Q: What does RPBE give for Cu transport along the coincidence interface of Ru(0001) with TiN(111), N-terminated (16:13 supercell match, relative rotation 13.9°, with the strain (0.3% and 0.3%) applied to TiN) (remark: the same calculation in r2SCAN missed its lab check; an idealized interface; not relaxed in its magnetic state)?
A: The E(Cu_Ru + V_Ru pair) − E(most stable Cu state there) is 0.64 eV.